Q: What does ωB97M-V without VV10//ωB97X-D3(BJ) give for gaseous MoCpF (name: (cyclopentadienyl)fluoromolybdenum) (remark: not checked against measurements)?
A: The static isotropic electronic polarizability α_iso is 13.0 Å3.

Task: estimate the ωB97M-V without VV10//ωB97X-D3(BJ) result for gaseous TeHEt (name: ethylhydridotellurium) (remark: not checked against measurements).
Answer: static isotropic electronic polarizability α_iso 10.3 Å3